Simulation summary

At the HSE06 level, Al2CTe in I-42d shows an electronic permittivity of 8.17, a refractive index of 2.86, a birefringence of 0.129, a reflectance below the gap of 0.232 and an electronic polarisability of 12.6 Å³ per formula unit.
According to HSE06, NiSnOS in No. 2 has an electronic permittivity of 8.91, a refractive index of 2.99, a birefringence of 0.330, a reflectance below the gap of 0.248 and an electronic polarisability of 11.6 Å³ per formula unit.
According to HSE06, BaBiNbO6 in P-31c has an electronic permittivity of 4.03, a refractive index of 2.01, a birefringence of 0.386, a reflectance below the gap of 0.112 and an electronic polarisability of 17.9 Å³ per formula unit.
According to r2SCAN, AgVO2F2 in P21/m (remark: has imaginary modes) has an electronic permittivity of 4.91, a refractive index of 2.22, a birefringence of 0.442, a reflectance below the gap of 0.143, an electronic polarisability of 10.6 Å³ per formula unit and a highest polar longitudinal frequency of 1011 cm-1.
According to HSE06, Ba$_{2}$FeRuO$_{6}$ in No. 225 has an electronic permittivity of 6.63, a refractive index of 2.57, a birefringence of 0.000, a reflectance below the gap of 0.194 and an electronic polarisability of 20.1 Å³ per formula unit.
At the r²SCAN+U and HSE06 level, CaMo$_{2}$O$_{4}$ in No. 59 shows an electronic permittivity of 5.22, an ionic permittivity of 5.25, a refractive index of 2.28, a birefringence of 0.585, a reflectance below the gap of 0.153 and an electronic polarisability of 13.1 Å³ per formula unit.
According to HSE06, GaTaO4 in Cmmm has an electronic permittivity of 4.39, a refractive index of 2.09, a birefringence of 0.260, a reflectance below the gap of 0.125 and an electronic polarisability of 8.26 Å³ per formula unit.
According to HSE06, Ruddlesden-Popper SrLa$_{2}$Al$_{2}$O$_{7}$ in No. 139 has an electronic permittivity of 3.89, a refractive index of 1.97, a birefringence of 0.004, a reflectance below the gap of 0.107 and an electronic polarisability of 17.0 Å³ per formula unit.
According to r2SCAN, SrSn$_{4}$(PO$_{4}$)$_{6}$ in No. 148 has an electronic permittivity of 2.75, an ionic permittivity of 4.99, a refractive index of 1.66, a birefringence of 0.013, a reflectance below the gap of 0.061 and an electronic polarisability of 41.1 Å³ per formula unit.
At the r2SCAN level, BaSc2Ge3O10 in P21/m shows an electronic permittivity of 3.53, an ionic permittivity of 8.36, a refractive index of 1.88, a birefringence of 0.059, a reflectance below the gap of 0.093 and an electronic polarisability of 23.2 Å³ per formula unit.
At the r²SCAN+U and HSE06 level, AgNi$_{2}$RuO$_{6}$ in No. 146 shows an electronic permittivity of 17.7, an ionic permittivity of 9.95, a refractive index of 4.21, a birefringence of 0.037, a reflectance below the gap of 0.380 and an electronic polarisability of 21.6 Å³ per formula unit.
At the HSE06 level, YBO$_{2}$Te in No. 36 shows an electronic permittivity of 4.43, a refractive index of 2.10, a birefringence of 0.490, a reflectance below the gap of 0.127 and an electronic polarisability of 13.5 Å³ per formula unit.
According to r²SCAN and HSE06, Mg$_{2}$InIrO$_{6}$ in No. 146 has an electronic permittivity of 5.23, an ionic permittivity of 8.72, a refractive index of 2.29, a birefringence of 0.021, a reflectance below the gap of 0.153 and an electronic polarisability of 15.4 Å³ per formula unit.
According to HSE06, Hg$_{3}$AsSe$_{4}$I in No. 186 has an electronic permittivity of 7.71, a refractive index of 2.78, a birefringence of 0.501, a reflectance below the gap of 0.221 and an electronic polarisability of 42.8 Å³ per formula unit.
At the HSE06 level, Zn$_{4}$Te$_{3}$Se in No. 215 shows an electronic permittivity of 7.05, a refractive index of 2.65, a birefringence of 0.000, a reflectance below the gap of 0.205 and an electronic polarisability of 34.0 Å³ per formula unit.
At the HSE06 level, K$_{6}$HgSe$_{4}$ in No. 186 shows an electronic permittivity of 3.77, a refractive index of 1.94, a birefringence of 0.031, a reflectance below the gap of 0.102 and an electronic polarisability of 41.4 Å³ per formula unit.
At the r2SCAN level, Y$_{2}$ZrO$_{5}$ in No. 62 shows an electronic permittivity of 4.67, an ionic permittivity of 15.6, a refractive index of 2.16, a birefringence of 0.059, a reflectance below the gap of 0.135 and an electronic polarisability of 12.4 Å³ per formula unit.
At the r²SCAN and PBEsol+U level, MnThSe3 in Cmcm shows an electronic permittivity of 10.3, an ionic permittivity of 16.6, a refractive index of 3.21, a birefringence of 0.132, a reflectance below the gap of 0.275 and an electronic polarisability of 21.8 Å³ per formula unit.
At the HSE06 level, TaMoO$_{4}$ in No. 109 shows an electronic permittivity of 8.24, a refractive index of 2.87, a birefringence of 0.402, a reflectance below the gap of 0.234 and an electronic polarisability of 11.8 Å³ per formula unit.
At the HSE06 level, CrSn$_{2}$F$_{6}$ in No. 2 shows an electronic permittivity of 3.13, a refractive index of 1.77, a birefringence of 0.127, a reflectance below the gap of 0.077 and an electronic polarisability of 13.8 Å³ per formula unit.
According to HSE06, La$_{2}$Mn$_{2}$O$_{7}$ in No. 227 has an electronic permittivity of 6.73, a refractive index of 2.59, a birefringence of 0.000, a reflectance below the gap of 0.197 and an electronic polarisability of 21.3 Å³ per formula unit.
According to HSE06, Cs$_{2}$SnAs$_{2}$ in No. 72 has an electronic permittivity of 5.69, a refractive index of 2.38, a birefringence of 0.536, a reflectance below the gap of 0.167 and an electronic polarisability of 28.6 Å³ per formula unit.
According to HSE06, monoclinic bismuth titanate has an electronic permittivity of 5.79, a refractive index of 2.41, a birefringence of 0.079, a reflectance below the gap of 0.170 and an electronic polarisability of 35.9 Å³ per formula unit. Experiment gives Bi4Ti3O12 (phase not stated) a refractive index of 2.6725 (at 589 nm).
At the r²SCAN+U and HSE06 level, LuCrO$_{4}$ in No. 98 shows an electronic permittivity of 4.21, an ionic permittivity of 11.0, a refractive index of 2.05, a birefringence of 0.225, a reflectance below the gap of 0.119 and an electronic polarisability of 9.34 Å³ per formula unit.